DFT results

Within r2SCAN meta-GGA, diffusion of interstitial calcium in bixbyite diindium trioxide (space group Ia-3) (path: the lowest for long-range travel, charge +2) (remark: not checked against measurements) is found to have a migration barrier E_m of 1.41 eV, a pressure derivative of the migration barrier, dE_m/dP of 6.0 Å^3, a biaxial strain sensitivity of the activation energy for migration, (001) plane, tension positive, signed minimum over orientations of -155 meV/%, a highest slope of migration energy vs. tensile biaxial strain in the (001) plane among hop orientations of 28 meV/%, a min. dE_m/dε over orientations (uniaxial stress ∥ [110], tensile ε > 0) of -131 meV/% and a (∂E_m/∂ε)_max over orientations, uniaxial stress along [110], tension positive of 60 meV/%. An O atom (bonded to 2 In and 2 Ga; 2.52 Å from the defect) at interstitial H (charge +1; as a hydroxyl; nearest metals Ga at 2.4 Å, In at 2.6 Å, In at 2.8 Å, Zn at 2.9 Å and Ga at 3.1 Å) in amorphous InGaZnO4 generated with a cooling rate of 270 K/ps was studied in HSE06 on r²SCAN geometries (remark: such values missed their lab check; a learned potential made the glass), where its oxygen-17 quadrupolar coupling C_Q equals -2.77 MHz. Within optB88-vdW//rev-vdW-DF2, the reaction CH4* → CH3* + H* on Mo(321) precovered with 5.4 C per nm² (1.11 nm² cell) (remark: the same calculation in rev-vdW-DF2 missed its lab check on clean surfaces' barriers; the layer has a lower arrangement that the search missed; the surface itself rearranges; counts from the reactant's rearranged layer; it binds differently on the clean surface) is found to have a transition-state energy relative to that on the clean surface, both referenced to the gas phase of -0.36 eV. Within ωB97X-D3(BJ), gaseous GaH3⁺ (doublet, in loosely held pieces, cation of: gallium trihydride) is found to have a d_min(Ga–H) of 1.524 Å. Within optB88-vdW//rev-vdW-DF2, the reaction 3 IrCp(CO)2(g) + 5/3 Si3H8(g) → Ir3Si5(s) + 3 CpH(g) + 6 CO(g) + 31/6 H2(g) (remark: this method missed its lab check, putting depositions too far uphill) is found to have a ΔE_elec of reaction of -2.16 eV, a ΔG_rxn (200 °C, each gas at 1 bar) of -7.86 eV, a ΔG_rxn (300 °C, each gas at 1 bar) of -8.96 eV and a ΔG_rxn (400 °C, each gas at 1 bar) of -10.05 eV. The reaction RuO4 → RuO3* + O* at a full inhibitor layer of benzotriazole (bound by benzotriazole → C6H4N3* + ½ H2; 4.7 per nm²), less one molecule per cell, on clean (111) surface of copper (1.48 nm² cell) was studied in rev-vdW-DF2//r²SCAN+rVV10 (remark: not checked against measurements; from a constrained structure, not a true saddle; its electronic state is in doubt; the inhibitors move aside, over an unknown barrier; the top may be a constrained point on the way into the layer), where its energy of the transition state with respect to the separated reactants equals -0.24 eV and its shift of the transition-state energy by the inhibitor, inhibited less uninhibited surface, each at its best site equals 1.55 eV. Within DFT (PBEsol), the Cd impurity on the (111) surface of nickel (Ni) (space group Fm-3m) (unreconstructed, with the B step (close-packed, with a triangular microfacet), on the vicinal (332) surface with terraces 11.3 Å wide, one Cd per 7.3 Å of step, with Cd attached to the step as an adatom) (remark: converged only to about 0.04 eV) is found to have a work function change relative to the clean surface of -0.25 eV. Within RPBE//rev-vdW-DF2, Ti(CH3CH(CH3)O)(CH3C(CH3)O) adsorbed on N/Ti-terminated TiN(100) (remark: the same calculation in rev-vdW-DF2 missed its lab check) is found to have a reaction energy to form it from solid titanium and gaseous CH4, H2O and H2 of 4.64 eV. Within ωB97M-V without VV10//ωB97X-D3(BJ), gaseous Ga(OEt) (name: ethoxogallium) is found to have a dipole moment of 1.01 D. The reaction Si-N + H2O → Si-OH + H-N of one molecule with one Si-N bond in a-SiN:H with 20 at.% H (Si44N62H26 model) (at one 1.79 Å bond picked for a low transition state and for a low product, with the attacked Si bonded to 1 H and 3 N, and the leaving N to 1 H and 2 Si at angles of 109° and 136° to the bond, with the molecule beside it, before it reacts) was studied in r²SCAN+rVV10 (remark: the glass is a bond-switching model), where its Si(attacked)–N(leaving) distance equals 1.77 Å, its separation between the Si under attack and the incoming molecule's O equals 3.30 Å, its interatomic distance between the reacting molecule's O and the migrating H equals 0.98 Å and its distance of the transferred hydrogen atom from the leaving nitrogen atom equals 2.96 Å. Within DFT-LDA, Ce-alloyed polar Pca2₁ Hf0.25Zr0.75O2 with Ce on 3.12% of cation sites (stress-free, one quasi-random Zr24Hf7CeO64 cell, uniform polarization reversal through the tetragonal structure) (remark: not checked against measurements) is found to have a polarisation switching barrier of 39.6 meV per formula unit, an energy difference between the reversed and initial states at fixed dopant positions of -0.2 meV per formula unit and a P_sp (half the switching charge along c) of 55.2 μC cm⁻². anatase TiO2 with 1 Ba for Ti and 2 interstitial H in 8 formula units (lowest arrangement found, stress-free, space group P1, the ideal anatase cell's axes a ≤ b) was studied in DFT-LDA (remark: not checked against measurements; includes local shifts around the defects), where its mean polar off-centring of titanium along the a axis equals 0.004 Å, its average Ti polar off-centering along b equals 0.029 Å, its average c-axis polar displacement of titanium atoms equals 0.027 Å and its ionic contribution to the polarization based on formal charges equals 9.1 μC cm⁻².